tetragonal Hf2TaIr (P4/mmm), neutral Ir vacancy defect, supercell of 32 atoms | DFT-PBEsol | density of states N(E) averaged over approximately E_F ± 0.4 eV: 0.876 states/eV per atom
hexagonal Mg2Ga (P-62m), (10-10)-oriented surface, 14.0 Å thick film | DFT-r2SCAN | workfunction: 3.4 eV
tetragonal V4Al5 (I4/mmm), (001)-oriented surface, 7.1 Å thick film | r2SCAN+rVV10 | surface energy σ: 2.1 J/m2
rhombohedral Ta5Nb2Co6 (R-3m), (10-11)-oriented surface, 4.2 Å thick film | HSE03 (remark: doubtful: it includes the strain energy of another functional's geometry) | surface energy σ: 2.3 J/m2
orthorhombic MgCd3Ga5 (Fmm2) | HISS | density of states N(E) averaged over approximately E_F ± 0.4 eV: 0.331 states/eV per atom | mixing energy relative to MgCd8 and MgGa8 in the I4/mmm structure: 33.13 meV per atom
2H-CuAlO2 (P6_3/mmc), (10-10)-oriented surface, 7.4 Å thick film | PBEsol+U | E_vac − E_VBM: 5.1 eV
tetragonal Zr6PtPd (I4/mmm), (100)-oriented surface, 11.7 Å thick film | DFT-PBEsol | workfunction: 3.9 eV
tetragonal Cu2ZnI4 (P-42m), neutral Zn vacancy defect, 28-site supercell, all Δμ = 0 relative to the elemental phases | DFT-PBEsol | E_form: 1.6 eV
α-TeO2 (P41212), Cr substituting for Te, 1 in 8 | DFT-HSE06 | energy of substitution: -1.6 eV
orthorhombic CsK2CdF5 (Immm) | DFT (LDA) | theoretical energy band gap: 4.1 eV
hexagonal Mn4AlSnC2 (P-6m2) | SevenNet-0 (machine-learned potential) (remark: not the ground state) | volume per atom: 12 Å³/atom
tetragonal Ga2AsBi (I-42d), (110)-oriented surface, 10.6 Å thick film | DFT-PBEsol | electron affinity: 4.0 eV